Simulation summary

B2 CoFe (#221)
functional: GGA-PBEsol
remark: doubtful: it includes the strain energy of another functional's geometry
energy relative to the R-3m structure: -117.3 meV/atom